Computed values

* Cs2TlIrBr6 in No. 225: r2SCAN+rVV10 nearest-neighbour bond length d(Ir–Br) 2.50 angstrom, nearest-neighbour bond length d(Tl–Br) 3.05 angstrom, nearest-neighbour bond length d(Cs–Br) 3.93 angstrom
* Sc3WMn8 in No. 1: r2SCAN mean Bader charge on scandium atoms 1.45 e, mean Bader charge on tungsten atoms -0.63 e, mean Bader charge on manganese atoms -0.47 e